DFT results

rVV10 run on ZnPb3O4 (Pmm2) finished: shear modulus (Hill average) = 11.71 GPa, Young's modulus (Hill average) = 30.92 GPa, Poisson's ratio (Hill average) = 0.321
DFT-PBEsol run on double perovskite Ba2MgTeO6 finished: shear modulus (Hill average) = 79.99 GPa, Young's modulus (Hill average) = 197.8 GPa, elastic constant C11 = 206.1 GPa, elastic constant C12 = 84.75 GPa, elastic constant C44 = 96.23 GPa, Poisson's ratio (Hill average) = 0.237